Computed values

Au on Mg's site in MgZnO2 (Pmc21) (an ordered alloy) was studied in DD-RSH-CAM (remark: not converged with the cell's size; spin-orbit coupling matters here, and is left out; less sure for a partly filled d or f shell; the host's gap may be too wide; this method missed its lab check), where its (2+/3+) triple donor level above the valence band equals 0.84 eV, its (2+/3+) triple donor level below the conduction band equals 4.89 eV, its (1+/2+) double donor level above the valence band equals 2.17 eV and its (1+/2+) double donor level below the conduction band equals 3.56 eV.

Within HSE, the C_O–Hf_Al pair in corundum (Al₂O₃) (in its lowest form at each charge) (remark: not checked against measurements) is found to have an acceptor ionization energy (1−/0) of 4.59 eV, a ∂(ε(0/-1) − E_VBM)/∂P of 13 meV/GPa and a pressure coefficient of E_C − ε(0/-1) of 39 meV/GPa.

Within HSE, the In_Ga–Oᵢ pair in monoclinic Ga₂O₃ (in its lowest form at each charge) (remark: the pair may not be bound; not checked against measurements) is found to have a (2−/0) transition level above the valence band of 3.07 eV, a ∂(ε(0/-2) − E_VBM)/∂P of -2 meV/GPa and a pressure coefficient of E_C − ε(0/-2) of 48 meV/GPa.

Within DD-RSH-CAM, Re_Zr in ferroelectric orthorhombic O₂Zr (remark: spin-orbit coupling matters here, and is left out; less sure for a partly filled d or f shell; an unsure finite-size correction) is found to have a (5−/4−) transition level above the valence band of 5.53 eV and a (5−/4−) transition level below the conduction band of 0.94 eV.

The Si_Hf–Vac_O pair in zircon-type HfO₄Si (in its lowest form at each charge) was studied in r²SCAN (remark: not checked against measurements), where its acceptor ionization energy (1−/0) equals 3.94 eV, its ∂(ε(0/-1) − E_VBM)/∂P equals 48 meV/GPa and its pressure coefficient of E_C − ε(0/-1) equals -23 meV/GPa.

Within HSE, Mg_Al in rhombohedral perovskite AlLaO₃ (net spin 2 μB at charge +1 and 1 μB at charge 0) is found to have a (0/1+) donor level above the valence band of 0.21 eV and a donor ionization energy (0/1+) of 5.25 eV.

Within DD-RSH-CAM, Ru on C's site in Si2CN4 (Aea2) (remark: less sure for a partly filled d or f shell) is found to have a (0/1+) donor level above the valence band of 2.62 eV, a donor ionization energy (0/1+) of 4.84 eV, an acceptor ionization energy (1−/0) of 4.15 eV and a (1−/0) acceptor level below the conduction band of 3.31 eV.

Within r²SCAN+rVV10+SOC, ruthenium substituting for tungsten next to one hydrogen adatom in free-standing monolayer 2H-WS₂ (remark: such values missed their lab check) is found to have a (0/1+) donor level above the valence band of 0.59 eV, a donor ionization energy (0/1+) of 1.12 eV, a CTL (+1/0) w.r.t. vacuum of -5.14 eV, an acceptor ionization energy (1−/0) of 1.48 eV, a (1−/0) acceptor level below the conduction band of 0.23 eV and a CTL (0/-1) w.r.t. vacuum of -4.24 eV.

Na on Al's site in InAl3As4 (P-43m) (an ordered alloy) was studied in HSE (remark: not converged with the cell's size), where its acceptor ionization energy (1−/0) equals 0.52 eV, its (1−/0) acceptor level below the conduction band equals 1.63 eV, its (2−/1−) double acceptor level above the valence band equals 0.83 eV and its (2−/1−) double acceptor level below the conduction band equals 1.32 eV.

Sc on Mg's site in MgAl2O4 spinel (Fd-3m) was studied in HSE (remark: less sure for a partly filled d or f shell; the host's gap may be too narrow; this method missed its lab check), where its (0/1+) donor level above the valence band equals 6.81 eV and its donor ionization energy (0/1+) equals 0.37 eV.

Within HISS, the Hᵢ–Nᵢ pair in α-GaN (net spin 0 μB at charge +2 and 1 μB at charge +1) (remark: the pair isn't bound at some charges; this method missed its lab check) is found to have a (1+/2+) double donor level above the valence band of 0.25 eV and a (1+/2+) double donor level below the conduction band of 3.81 eV.

Within r²SCAN+rVV10+SOC, CO on S's site in free-standing monolayer 1T-HfS2 (remark: such values missed their lab check) is found to have a (2−/1−) double acceptor level above the valence band of 1.29 eV, a (2−/1−) double acceptor level below the conduction band of 0.27 eV and a CTL (-1/-2) w.r.t. vacuum of -5.35 eV.